Relaxed structures from a DFT study of the etch step (*O)Si(OH)3 + H2O(g) → *OH + Si(OH)4(g) (H2O breaking the last Si-O back bond; once the site has reacted with 2 H2O) on α-quartz SiO2(10-10) with 7.6 vicinal silanols per nm²

They can include metastable forms, forms that only their symmetry keeps from distorting, and reference structures, such as a clean host or a free molecule. Many lattices were held, and may come from another functional. Learned potentials proposed many of the starting structures, and made any amorphous part.

A slab (26 H, 73 O and 30 Si atoms), relaxed in r2SCAN+rVV10 with the first 50 atoms held:
129
Lattice="11.1211 0 0 0.9374 11.7659 0 0 0 25" pbc="T T F"
O 2.27 1.44 6
O 9.13 3.794 6
O 4.869 6.147 6
O 11.729 8.5 6
O 7.468 10.853 6
H 9.507 0.821 6.15
H 1.326 1.627 6.058
H 5.245 3.174 6.15
H 8.186 3.98 6.058
H 0.985 5.527 6.15
H 3.925 6.333 6.058
H 7.845 7.88 6.15
H 10.785 8.686 6.058
H 3.584 10.234 6.15
H 6.524 11.04 6.058
O 10.154 1.363 6.607
O 5.893 3.716 6.607
O 1.633 6.069 6.607
O 8.493 8.422 6.607
O 4.232 10.776 6.607
Si 2.844 0.477 7.166
Si 9.704 2.83 7.166
Si 5.443 5.183 7.166
Si 1.182 7.536 7.166
Si 8.042 9.889 7.166
O 4.239 1.069 7.729
O 11.099 3.422 7.729
O 6.838 5.776 7.729
O 2.577 8.129 7.729
O 9.437 10.482 7.729
O 1.736 0.404 8.335
O 8.596 2.757 8.335
O 4.335 5.111 8.335
O 11.195 7.464 8.335
O 6.935 9.817 8.335
O 6.589 1.14 8.897
O 2.328 3.493 8.897
O 9.188 5.846 8.897
O 4.928 8.199 8.897
O 11.788 10.553 8.897
Si 5.005 1.33 9.123
Si 0.744 3.684 9.123
Si 7.604 6.037 9.123
Si 3.343 8.39 9.123
Si 10.203 10.743 9.123
Si 8.002 1.723 9.425
Si 3.741 4.076 9.425
Si 10.601 6.429 9.425
Si 6.34 8.782 9.425
Si 2.079 11.135 9.425
O 9.01 0.485 9.648
O 3.082 9.895 9.645
O 4.742 2.835 9.66
O 0.484 5.19 9.654
O 7.349 7.544 9.652
O 4.475 0.261 10.198
O 0.233 2.636 10.233
O 7.019 4.988 10.2
O 2.768 7.335 10.21
O 9.666 9.703 10.248
O 0.981 0.159 10.824
O 7.8 2.513 10.813
O 3.529 4.858 10.82
O 10.381 7.207 10.819
O 6.106 9.555 10.821
Si 0.69 1.641 11.415
Si 7.462 3.986 11.379
Si 3.174 6.325 11.393
Si 10.025 8.662 11.432
Si 5.918 11.061 11.395
O 7.354 11.58 11.941
O 2.036 2.194 12.142
O 8.784 4.582 12.085
O 4.485 6.903 12.151
O 11.317 9.167 12.248
O 10.572 1.562 12.438
O 6.235 3.878 12.422
O 1.952 6.184 12.443
O 8.76 8.517 12.431
H 3.993 10.702 12.488
O 4.863 11.134 12.606
O 2.76 9.474 12.715
H 3.434 8.998 13.24
O 11.112 4.573 13.261
Si 1.268 9.615 13.349
O 9.655 11.64 13.263
Si 7.13 0.129 13.356
O 6.822 6.954 13.374
O 4.374 2.372 13.469
Si 9.536 4.849 13.485
Si 10.136 0.563 13.638
Si 2.773 2.502 13.553
Si 1.403 5.246 13.648
Si 5.231 7.056 13.566
O 6.908 1.679 13.732
Si 5.882 2.908 13.672
Si 8.281 7.61 13.689
O 1.056 11.159 13.763
O 2.488 4.07 13.947
O 9.318 6.392 13.921
O 4.8 8.494 14.195
H 3.949 5.365 14.408
O 7.505 10.949 14.549
O 4.747 5.881 14.608
O 2.297 1.48 14.723
O 9.035 3.837 14.658
O 1.122 8.7 14.693
H 1.109 7.072 14.889
H 8.076 9.459 14.908
H 6.568 11.03 14.854
O 10.203 1.376 15.032
H 1.368 1.458 14.997
H 9.785 2.262 15.031
H 8.103 3.86 14.95
O 1.327 6.111 15.01
O 8.208 8.486 15.045
O 6.186 3.7 15.062
H 5.768 4.584 15.107
H 4.366 11.391 15.154
H 1.797 8.918 15.384
O 5.016 10.778 15.531
Si 4.741 9.181 15.707
H 6.771 8.408 16.254
O 3.264 8.946 16.328
H 2.332 6.175 16.563
O 5.874 8.503 16.626
H 3.129 8.06 16.788
H 3.693 6.087 17.298
O 2.855 6.56 17.293

A slab (26 H, 73 O and 30 Si atoms), relaxed in r2SCAN+rVV10 with the first 50 atoms held:
129
Lattice="11.1211 0 0 0.9374 11.7659 0 0 0 25" pbc="T T F"
O 2.27 1.44 6
O 9.13 3.794 6
O 4.869 6.147 6
O 11.729 8.5 6
O 7.468 10.853 6
H 9.507 0.821 6.15
H 1.326 1.627 6.058
H 5.245 3.174 6.15
H 8.186 3.98 6.058
H 0.985 5.527 6.15
H 3.925 6.333 6.058
H 7.845 7.88 6.15
H 10.785 8.686 6.058
H 3.584 10.234 6.15
H 6.524 11.04 6.058
O 10.154 1.363 6.607
O 5.893 3.716 6.607
O 1.633 6.069 6.607
O 8.493 8.422 6.607
O 4.232 10.776 6.607
Si 2.844 0.477 7.166
Si 9.704 2.83 7.166
Si 5.443 5.183 7.166
Si 1.182 7.536 7.166
Si 8.042 9.889 7.166
O 4.239 1.069 7.729
O 11.099 3.422 7.729
O 6.838 5.776 7.729
O 2.577 8.129 7.729
O 9.437 10.482 7.729
O 1.736 0.404 8.335
O 8.596 2.757 8.335
O 4.335 5.111 8.335
O 11.195 7.464 8.335
O 6.935 9.817 8.335
O 6.589 1.14 8.897
O 2.328 3.493 8.897
O 9.188 5.846 8.897
O 4.928 8.199 8.897
O 11.788 10.553 8.897
Si 5.005 1.33 9.123
Si 0.744 3.684 9.123
Si 7.604 6.037 9.123
Si 3.343 8.39 9.123
Si 10.203 10.743 9.123
Si 8.002 1.723 9.425
Si 3.741 4.076 9.425
Si 10.601 6.429 9.425
Si 6.34 8.782 9.425
Si 2.079 11.135 9.425
O 9.009 0.485 9.648
O 7.351 7.546 9.648
O 3.084 9.896 9.646
O 4.741 2.834 9.659
O 0.482 5.189 9.654
O 4.48 0.273 10.227
O 0.239 2.638 10.236
O 7.022 4.989 10.204
O 2.749 7.329 10.19
O 9.677 9.702 10.249
O 0.978 0.159 10.824
O 7.804 2.519 10.81
O 3.511 4.853 10.82
O 10.388 7.21 10.823
O 6.11 9.55 10.82
Si 0.679 1.638 11.418
Si 7.455 3.987 11.388
Si 3.181 6.333 11.378
Si 10.121 8.688 11.427
Si 5.995 11.06 11.377
O 7.476 11.553 11.83
O 8.765 4.588 12.115
O 4.524 6.933 12.051
O 11.486 9.212 12.111
O 2.02 2.162 12.175
O 10.524 1.563 12.404
O 6.213 3.871 12.416
O 1.981 6.243 12.454
O 8.947 8.607 12.533
H 4.176 10.697 12.668
O 5.072 11.102 12.708
O 2.889 9.53 12.787
O 6.875 7.097 13.111
Si 7.148 0.112 13.295
O 11.11 4.684 13.264
H 3.491 8.997 13.346
Si 1.35 9.667 13.295
Si 5.312 6.995 13.448
O 9.67 11.623 13.392
O 4.345 2.375 13.534
Si 9.53 4.873 13.507
Si 10.163 0.583 13.643
O 6.893 1.653 13.64
Si 2.741 2.55 13.578
Si 5.872 2.892 13.666
Si 1.427 5.311 13.663
Si 8.294 7.657 13.672
O 1.108 11.205 13.711
O 2.439 4.095 13.936
O 9.248 6.395 13.982
H 6.379 10.831 14.179
O 4.746 8.278 14.305
O 4.993 5.708 14.395
O 7.325 10.931 14.401
O 1.076 8.766 14.635
O 9.077 3.823 14.669
O 2.199 1.594 14.782
H 8.133 3.784 14.937
H 1.062 7.131 14.875
H 7.896 9.437 14.912
O 10.307 1.421 15.019
H 1.247 1.591 14.986
H 9.872 2.303 15.022
O 1.356 6.197 15.02
O 6.286 3.603 15.072
H 5.904 4.506 15.092
O 8.058 8.474 15.051
H 4.426 5.946 15.174
H 1.634 9.095 15.377
Si 4.353 8.348 15.926
H 3.016 0.688 16.04
H 2.779 6.685 16.044
O 3.236 9.492 16.13
O 3.697 6.898 16.319
H 6.557 8.453 16.325
H 3.569 10.41 16.388
O 3.222 0.043 16.747
O 5.702 8.61 16.761
H 4.168 0.085 16.917

A slab (22 H, 69 O and 29 Si atoms), relaxed in r2SCAN+rVV10 with the first 50 atoms held:
120
Lattice="11.1211 0 0 0.9374 11.7659 0 0 0 25" pbc="T T F"
O 2.27 1.44 6
O 9.13 3.794 6
O 4.869 6.147 6
O 11.729 8.5 6
O 7.468 10.853 6
H 9.507 0.821 6.15
H 1.326 1.627 6.058
H 5.245 3.174 6.15
H 8.186 3.98 6.058
H 0.985 5.527 6.15
H 3.925 6.333 6.058
H 7.845 7.88 6.15
H 10.785 8.686 6.058
H 3.584 10.234 6.15
H 6.524 11.04 6.058
O 10.154 1.363 6.607
O 5.893 3.716 6.607
O 1.633 6.069 6.607
O 8.493 8.422 6.607
O 4.232 10.776 6.607
Si 2.844 0.477 7.166
Si 9.704 2.83 7.166
Si 5.443 5.183 7.166
Si 1.182 7.536 7.166
Si 8.042 9.889 7.166
O 4.239 1.069 7.729
O 11.099 3.422 7.729
O 6.838 5.776 7.729
O 2.577 8.129 7.729
O 9.437 10.482 7.729
O 1.736 0.404 8.335
O 8.596 2.757 8.335
O 4.335 5.111 8.335
O 11.195 7.464 8.335
O 6.935 9.817 8.335
O 6.589 1.14 8.897
O 2.328 3.493 8.897
O 9.188 5.846 8.897
O 4.928 8.199 8.897
O 11.788 10.553 8.897
Si 5.005 1.33 9.123
Si 0.744 3.684 9.123
Si 7.604 6.037 9.123
Si 3.343 8.39 9.123
Si 10.203 10.743 9.123
Si 8.002 1.723 9.425
Si 3.741 4.076 9.425
Si 10.601 6.429 9.425
Si 6.34 8.782 9.425
Si 2.079 11.135 9.425
O 9.009 0.483 9.652
O 4.744 2.833 9.651
O 0.486 5.189 9.654
O 7.343 7.543 9.656
O 3.077 9.893 9.662
O 4.418 0.274 10.188
O 11.279 2.621 10.191
O 7.071 4.984 10.224
O 9.616 9.69 10.196
O 2.828 7.352 10.261
O 0.949 0.149 10.825
O 7.821 2.501 10.821
O 3.623 4.88 10.818
O 10.408 7.221 10.813
O 6.084 9.563 10.817
Si 0.624 1.638 11.379
Si 7.583 3.994 11.389
Si 3.285 6.339 11.441
Si 10.018 8.681 11.388
Si 5.821 11.054 11.374
O 1.984 2.262 12.002
O 8.974 4.555 12.003
O 7.201 11.632 11.988
O 11.304 9.292 12.147
O 4.583 6.949 12.205
O 8.744 8.524 12.367
O 10.557 1.518 12.46
O 6.45 3.923 12.525
O 2.055 6.105 12.461
O 4.63 10.94 12.478
H 3.115 9.831 12.669
O 4.418 2.371 13.052
H 4.394 11.678 13.064
O 2.608 9.231 13.251
O 9.537 11.649 13.26
Si 7.009 0.111 13.4
Si 2.84 2.471 13.358
O 11.224 4.595 13.393
Si 9.643 4.873 13.443
O 6.912 7 13.52
Si 1.037 9.565 13.488
Si 5.836 2.915 13.633
Si 5.317 7.229 13.632
Si 10.018 0.568 13.665
Si 1.57 5.202 13.717
Si 8.393 7.639 13.682
O 9.441 6.423 13.82
O 6.794 1.638 13.87
O 0.894 11.127 13.895
O 2.527 3.921 13.984
H 4.253 9.105 14.094
O 5.158 8.757 14.162
O 2.58 1.199 14.348
H 6.503 10.388 14.361
O 7.363 10.82 14.503
O 9.011 3.911 14.605
H 1.698 0.988 14.677
O 4.74 6.156 14.73
O 11.688 8.58 14.699
H 8.102 4.049 14.908
O 9.993 1.397 15.039
H 9.631 2.305 15.009
O 5.798 3.691 15.044
H 5.388 4.584 15.041
H 3.817 6.242 15.027
H 1.301 6.988 15.031
O 8.677 8.527 15.008
H 10.753 8.603 14.973
H 8.268 9.417 15.012
O 1.71 6.097 15.059

A slab (22 H, 69 O and 29 Si atoms), relaxed in r2SCAN+rVV10 with the first 50 atoms held:
120
Lattice="11.1211 0 0 0.9374 11.7659 0 0 0 25" pbc="T T F"
O 2.27 1.44 6
O 9.13 3.794 6
O 4.869 6.147 6
O 11.729 8.5 6
O 7.468 10.853 6
H 9.507 0.821 6.15
H 1.326 1.627 6.058
H 5.245 3.174 6.15
H 8.186 3.98 6.058
H 0.985 5.527 6.15
H 3.925 6.333 6.058
H 7.845 7.88 6.15
H 10.785 8.686 6.058
H 3.584 10.234 6.15
H 6.524 11.04 6.058
O 10.154 1.363 6.607
O 5.893 3.716 6.607
O 1.633 6.069 6.607
O 8.493 8.422 6.607
O 4.232 10.776 6.607
Si 2.844 0.477 7.166
Si 9.704 2.83 7.166
Si 5.443 5.183 7.166
Si 1.182 7.536 7.166
Si 8.042 9.889 7.166
O 4.239 1.069 7.729
O 11.099 3.422 7.729
O 6.838 5.776 7.729
O 2.577 8.129 7.729
O 9.437 10.482 7.729
O 1.736 0.404 8.335
O 8.596 2.757 8.335
O 4.335 5.111 8.335
O 11.195 7.464 8.335
O 6.935 9.817 8.335
O 6.589 1.14 8.897
O 2.328 3.493 8.897
O 9.188 5.846 8.897
O 4.928 8.199 8.897
O 11.788 10.553 8.897
Si 5.005 1.33 9.123
Si 0.744 3.684 9.123
Si 7.604 6.037 9.123
Si 3.343 8.39 9.123
Si 10.203 10.743 9.123
Si 8.002 1.723 9.425
Si 3.741 4.076 9.425
Si 10.601 6.429 9.425
Si 6.34 8.782 9.425
Si 2.079 11.135 9.425
O 9.012 0.485 9.649
O 4.74 2.831 9.658
O 0.482 5.188 9.651
O 7.345 7.544 9.652
O 3.082 9.896 9.656
O 4.432 0.272 10.189
O 0.222 2.637 10.24
O 7.048 4.987 10.219
O 2.809 7.354 10.24
O 9.61 9.691 10.194
O 0.961 0.142 10.829
O 7.808 2.5 10.816
O 3.587 4.885 10.815
O 10.39 7.215 10.812
O 6.099 9.553 10.826
Si 0.616 1.616 11.423
Si 7.477 3.972 11.399
Si 3.229 6.343 11.432
Si 10.001 8.676 11.386
Si 5.795 11.036 11.377
O 8.817 4.542 12.105
O 11.288 9.28 12.143
O 7.138 11.6 12.076
O 1.972 2.093 12.179
O 4.51 6.949 12.225
H 3.022 0.014 12.311
O 10.473 1.492 12.411
O 6.245 3.829 12.426
O 1.94 6.165 12.388
O 8.726 8.521 12.363
O 4.508 10.986 12.387
H 3.08 9.762 12.713
O 2.559 9.185 13.303
O 9.491 11.664 13.344
O 4.306 2.286 13.358
O 11.148 4.608 13.375
Si 6.962 0.132 13.472
Si 9.563 4.872 13.499
O 6.864 7.02 13.49
Si 0.993 9.562 13.501
Si 2.72 2.504 13.571
Si 5.274 7.275 13.624
Si 9.999 0.572 13.667
Si 5.764 2.917 13.682
Si 1.478 5.282 13.665
Si 8.345 7.651 13.681
O 6.776 1.676 13.896
O 2.512 4.067 13.89
O 9.382 6.43 13.857
O 11.991 11.129 13.863
O 5.165 8.833 14.09
H 4.259 9.179 14.131
H 6.448 10.467 14.472
O 7.321 10.872 14.605
O 8.988 3.92 14.695
O 11.588 8.616 14.721
O 2.24 1.53 14.763
O 4.713 6.249 14.772
O 10.08 1.439 15.022
H 9.665 2.327 15.017
O 5.899 3.803 15.026
H 8.057 3.998 14.964
H 5.457 4.68 15.034
O 1.605 6.175 15.004
H 3.774 6.284 15.018
H 1.176 7.058 15.004
O 8.609 8.553 15.001
H 10.647 8.656 14.975
H 8.197 9.444 15.011
H 1.318 1.526 15.055

A slab (22 H, 69 O and 29 Si atoms), relaxed in r2SCAN+rVV10 with the first 50 atoms held:
120
Lattice="11.1211 0 0 0.9374 11.7659 0 0 0 25" pbc="T T F"
O 2.27 1.44 6
O 9.13 3.794 6
O 4.869 6.147 6
O 11.729 8.5 6
O 7.468 10.853 6
H 9.507 0.821 6.15
H 1.326 1.627 6.058
H 5.245 3.174 6.15
H 8.186 3.98 6.058
H 0.985 5.527 6.15
H 3.925 6.333 6.058
H 7.845 7.88 6.15
H 10.785 8.686 6.058
H 3.584 10.234 6.15
H 6.524 11.04 6.058
O 10.154 1.363 6.607
O 5.893 3.716 6.607
O 1.633 6.069 6.607
O 8.493 8.422 6.607
O 4.232 10.776 6.607
Si 2.844 0.477 7.166
Si 9.704 2.83 7.166
Si 5.443 5.183 7.166
Si 1.182 7.536 7.166
Si 8.042 9.889 7.166
O 4.239 1.069 7.729
O 11.099 3.422 7.729
O 6.838 5.776 7.729
O 2.577 8.129 7.729
O 9.437 10.482 7.729
O 1.736 0.404 8.335
O 8.596 2.757 8.335
O 4.335 5.111 8.335
O 11.195 7.464 8.335
O 6.935 9.817 8.335
O 6.589 1.14 8.897
O 2.328 3.493 8.897
O 9.188 5.846 8.897
O 4.928 8.199 8.897
O 11.788 10.553 8.897
Si 5.005 1.33 9.123
Si 0.744 3.684 9.123
Si 7.604 6.037 9.123
Si 3.343 8.39 9.123
Si 10.203 10.743 9.123
Si 8.002 1.723 9.425
Si 3.741 4.076 9.425
Si 10.601 6.429 9.425
Si 6.34 8.782 9.425
Si 2.079 11.135 9.425
O 9.01 0.484 9.653
O 4.745 2.835 9.65
O 0.482 5.188 9.655
O 7.342 7.541 9.651
O 3.079 9.893 9.661
O 4.431 0.284 10.218
O 11.327 2.624 10.218
O 7.055 4.987 10.214
O 2.808 7.351 10.241
O 9.589 9.685 10.177
O 0.954 0.14 10.828
O 7.811 2.508 10.819
O 3.583 4.878 10.816
O 10.39 7.223 10.813
O 6.153 9.571 10.814
Si 0.66 1.629 11.406
Si 7.497 3.985 11.394
Si 3.214 6.331 11.427
Si 9.956 8.676 11.376
Si 5.889 11.063 11.382
O 7.284 11.662 11.96
O 2.011 2.193 12.087
O 8.837 4.552 12.106
O 4.494 6.92 12.237
O 11.2 9.321 12.17
O 8.669 8.506 12.334
O 6.261 3.904 12.423
O 1.931 6.15 12.389
O 10.564 1.531 12.457
O 4.763 10.954 12.547
H 2.956 9.913 12.629
O 2.505 9.252 13.188
H 4.944 10.205 13.158
O 4.344 2.321 13.328
O 9.556 11.709 13.295
Si 7.041 0.217 13.381
O 11.129 4.665 13.437
Si 2.749 2.49 13.502
Si 9.54 4.899 13.52
Si 0.943 9.589 13.497
O 6.788 7.144 13.57
Si 10.046 0.613 13.688
Si 5.786 2.967 13.656
Si 1.492 5.271 13.68
Si 5.187 7.254 13.665
Si 8.302 7.7 13.692
O 6.829 1.745 13.827
O 2.498 4.037 13.905
O 9.297 6.449 13.884
O 11.984 11.137 13.93
H 3.887 8.951 14.132
O 4.856 8.779 14.157
O 7.391 10.973 14.537
O 2.27 1.477 14.666
O 8.964 3.938 14.708
O 11.616 8.6 14.713
O 4.675 6.184 14.791
H 6.485 11.099 14.838
H 1.375 1.533 15.021
H 9.664 2.36 15.032
O 5.928 3.809 15.029
H 8.028 4.001 14.967
O 1.683 6.179 15.01
H 3.734 6.195 15.044
H 1.245 7.056 15.013
O 8.624 8.629 14.981
H 10.682 8.632 14.992
H 8.192 9.509 14.985
O 10.073 1.47 15.05
H 5.462 4.673 15.064

A slab (22 H, 69 O and 29 Si atoms), relaxed in r2SCAN+rVV10 with the first 50 atoms held:
120
Lattice="11.1211 0 0 0.9374 11.7659 0 0 0 25" pbc="T T F"
O 2.27 1.44 6
O 9.13 3.794 6
O 4.869 6.147 6
O 11.729 8.5 6
O 7.468 10.853 6
H 9.507 0.821 6.15
H 1.326 1.627 6.058
H 5.245 3.174 6.15
H 8.186 3.98 6.058
H 0.985 5.527 6.15
H 3.925 6.333 6.058
H 7.845 7.88 6.15
H 10.785 8.686 6.058
H 3.584 10.234 6.15
H 6.524 11.04 6.058
O 10.154 1.363 6.607
O 5.893 3.716 6.607
O 1.633 6.069 6.607
O 8.493 8.422 6.607
O 4.232 10.776 6.607
Si 2.844 0.477 7.166
Si 9.704 2.83 7.166
Si 5.443 5.183 7.166
Si 1.182 7.536 7.166
Si 8.042 9.889 7.166
O 4.239 1.069 7.729
O 11.099 3.422 7.729
O 6.838 5.776 7.729
O 2.577 8.129 7.729
O 9.437 10.482 7.729
O 1.736 0.404 8.335
O 8.596 2.757 8.335
O 4.335 5.111 8.335
O 11.195 7.464 8.335
O 6.935 9.817 8.335
O 6.589 1.14 8.897
O 2.328 3.493 8.897
O 9.188 5.846 8.897
O 4.928 8.199 8.897
O 11.788 10.553 8.897
Si 5.005 1.33 9.123
Si 0.744 3.684 9.123
Si 7.604 6.037 9.123
Si 3.343 8.39 9.123
Si 10.203 10.743 9.123
Si 8.002 1.723 9.425
Si 3.741 4.076 9.425
Si 10.601 6.429 9.425
Si 6.34 8.782 9.425
Si 2.079 11.135 9.425
O 9.01 0.484 9.654
O 4.742 2.832 9.655
O 0.481 5.187 9.654
O 7.341 7.541 9.654
O 3.088 9.898 9.656
O 4.443 0.275 10.213
O 11.329 2.624 10.223
O 7.053 4.986 10.213
O 2.798 7.346 10.228
O 9.589 9.686 10.179
O 0.987 0.145 10.831
O 7.803 2.504 10.819
O 3.582 4.88 10.813
O 10.385 7.22 10.812
O 6.139 9.57 10.819
Si 0.65 1.625 11.412
Si 7.483 3.981 11.396
Si 3.199 6.334 11.42
Si 9.971 8.678 11.378
Si 5.878 11.059 11.388
O 1.986 2.192 12.123
O 8.818 4.543 12.118
O 11.226 9.32 12.148
O 7.229 11.639 12.053
O 4.478 6.931 12.224
O 8.689 8.511 12.346
H 3.842 10.749 12.34
O 10.538 1.487 12.439
O 6.238 3.889 12.413
O 1.914 6.135 12.373
O 4.762 10.952 12.577
O 2.461 9.155 13.155
O 4.323 2.323 13.358
O 11.12 4.653 13.431
O 9.532 11.705 13.351
Si 7.02 0.221 13.453
Si 2.728 2.505 13.534
Si 9.532 4.891 13.527
O 6.789 7.084 13.488
Si 0.941 9.547 13.506
Si 5.193 7.268 13.638
H 5 9.538 13.567
Si 10.05 0.582 13.695
Si 5.766 2.979 13.667
Si 1.474 5.282 13.678
Si 8.284 7.676 13.677
H 3.152 9.039 13.834
O 6.81 1.76 13.861
O 2.49 4.057 13.924
O 9.292 6.44 13.892
O 11.986 11.104 13.931
O 4.86 8.774 14.168
O 7.367 11.004 14.628
O 2.248 1.496 14.7
O 8.967 3.925 14.717
O 11.508 8.598 14.718
O 4.67 6.248 14.8
H 6.466 11.155 14.932
H 1.338 1.529 15.025
O 10.12 1.463 15.043
H 9.7 2.348 15.029
O 5.908 3.847 15.023
H 8.034 3.993 14.983
O 1.643 6.209 14.995
H 3.727 6.27 15.045
H 1.163 7.066 15.003
O 8.527 8.599 14.985
H 10.58 8.683 15.005
H 8.092 9.477 14.991
H 5.442 4.711 15.053
